Calculated properties

## Pt2NiAgTi8 (P2/m, monoclinic)
GGA-PBEsol results
density of states within about 0.4 eV of the Fermi level: 1.307 states/eV per atom

## Y10CdAg (Pmmm, orthorhombic)
GGA-PBEsol results
density of states within about 0.4 eV of the Fermi level: 1.404 states/eV per atom
energy relative to the I4/mmm order: -0.949 meV/atom

## Fe2Au5Si (Pbam, orthorhombic)
BEEF-vdW results
remark: not the ground state
density of states within about 0.4 eV of the Fermi level: 0.773 states/eV per atom
spin polarisation near the Fermi level: -59.72 %
largest spin moment on one atom: 2.998 μB

## CSe2 (P-3m1, trigonal)
r²SCAN results
density of states within about 0.4 eV of the Fermi level: 0.538 states/eV per atom